r²SCAN predicts that CuAl₅Se₈ (copper aluminum selenide) in F4̄3m has a r2SCAN-calculated ε_inf of 7.39.